Sr2Pd4Zn3Ge (P-4m2, no. 115) by r²SCAN -> states at the Fermi level 0.50 per eV per atom
TaWMo2 (Imm2, no. 44) by r²SCAN -> states at the Fermi level 0.39 per eV per atom
PuSi (Pnma) by r²SCAN -> states at the Fermi level 0.40 per eV per atom
Ag5In6 (C2/m, no. 12) by r²SCAN -> states at the Fermi level 0.34 per eV per atom
Ti13Ir8Al9 (R3m, no. 160) by r²SCAN -> states at the Fermi level 0.052 per eV per atom
Cr3MnAl2 (P4mm, no. 99) by r²SCAN -> states at the Fermi level 0.44 per eV per atom
MnTa6C3S6 (C2/m, no. 12) by r²SCAN -> states at the Fermi level 0.24 per eV per atom
LaRhGa2Al4 (P4/mmm, no. 123) by r²SCAN -> states at the Fermi level 0.27 per eV per atom